Simulation summary

[DFT (r2SCAN)] S interstitial at the asymmetric Σ75 (3 -4 0)/(2 -11 10) grain boundary in fcc Cu (misorientation 52.2°), site ranked 9 of 62 by stability with a machine-learned interatomic potential (1 = most stable), 1.04 solute atoms/nm² (remark: the solute changed the boundary's structure): closest S-Cu approach = 2.30 Å, QTAIM (Bader) atomic charge of the S solute = -0.76 e, Voronoi volume of the S solute = 12.5 Å³